Calculated properties

compound  space group  functional  remark  result
WMoSe6  P4/mmm  PET-OMAD-S (machine-learned potential)  -  Hill shear modulus 25.07 GPa; E_VRH 68.15 GPa; C11 176.4 GPa; C12 33.14 GPa; C13 33.23 GPa; C33 173.4 GPa
CoFeNi₂  Pmmm  MEAM (force field)  not the ground state  Hill shear modulus 87.24 GPa; E_VRH 227.7 GPa; max. Γ phonon freq. (computed cell) 292.1 cm-1; νH 0.305; longitudinal wave speed cL in a polycrystal 6.036 km/s; S-wave velocity of the polycrystalline material 3.196 km/s